Calculated properties

We ran HSE06 hybrid DFT on a neutral sulfur vacancy defect (site 6 of 6) in a sheet of Sn₃TaS₆Se₂ (relative to the pure elements, supercell of 36 atoms) (remark: doubtful: it includes the strain energy of another functional's geometry) and found that its formation enthalpy is 1.84 eV.
When tetragonal LiNaK₂Te₂ (#115) is calculated with r2SCAN meta-GGA, the conduction-band effective mass is 0.26 m0.
We ran HSE12s on the monoclinic GaIn₃NAs₃ (0 1 0) surface (#8) (thickness t = 4.0 Å) and found that its electron affinity χ is 3.47 eV.
We ran r²SCAN-L on the orthorhombic Ga₂RuCa (1 0 0) surface (#62) (thickness t = 11.0 Å) (remark: doubtful: it includes the strain energy of another functional's geometry) and found that its surface energy γ is 1.26 J/m^2.
We ran rev-vdW-DF2 on trigonal Rh₂Te (#157) and found that its DOS within ~0.4 eV of E_F is 0.825 states/eV per atom.
We ran WC on cubic ZrCdF₆ (#225) and found that its theoretical direct gap E_g,dir is 6.192 eV.
When an iron-for-gallium substitution in hexagonal GaMn₃ (1 in every 6 substituted) is calculated with DFT-LDA (remark: not the ground state), the DOS within ~0.4 eV of E_F is 1.341 states/eV per atom, the spin polarisation near the Fermi level is -2.67 %, the net magnetic moment of the simulation cell (spin only) is 58.17 Bohr magnetons and the largest atomic spin magnetic moment is 3.159 Bohr magnetons.
When tetragonal Pd₁₁NiTa₂Ca₂ (#139) is calculated with r2SCAN meta-GGA, the calculated density is 10.90 g/cc, the average nearest-neighbour interatomic distance is 2.759 Å, the unit cell dimension a is 5.652 Å, the unit-cell parameter c is 15.93 Å, the mean nearest-neighbour (NN) distance of palladium for a coordination number of 12 is 2.819 Å and the mean nearest-neighbour (NN) distance of nickel for a coordination number of 12 is 2.874 Å.
When triclinic CuGeF₆ (#2) is calculated with r2SCAN meta-GGA, the unit cell dimension a is 4.829 Å, the b is 4.955 Å and the unit-cell parameter c is 5.164 Å.
We ran DFT (PBEsol) on monoclinic Sc₂YTe₄ (#12) and found that its cell volume per atom is 29.5 Å³/atom.
When triclinic Zr₃HfSe₈ (#1) is calculated with HSE06 hybrid DFT, the theoretical band-gap energy is 1.33 eV.
We ran r²SCAN+rVV10 on a zirconium-for-niobium substitution in monoclinic NbOBrI₂ (#12) (1 in every 6 substituted) and found that its unit cell dimension a is 14.20 Å, its b is 3.830 Å, its unit-cell parameter c is 12.25 Å, its average bond length at the dopant site (2 nearest neighbors) is 2.022 Å and its change in average atomic volume is 1.437 %.